Computed values

formula	space group	functional	remark	result
GdHf7HO15	P1	r²SCAN	the magnetic order is undecided	net magnetization 0.29 μB per atom
SnV16S24	P-1	GGA-PBEsol	-	heat of formation -1.05 eV/atom
RbY21Ni14Si14Cl14	P-3	r²SCAN+rVV10	-	heat of formation -1.42 eV/atom
Sc2WO6	C2/c	HSE	-	theoretical minimum direct band gap 3.97 eV; theoretical E_g (with SOC) 3.95 eV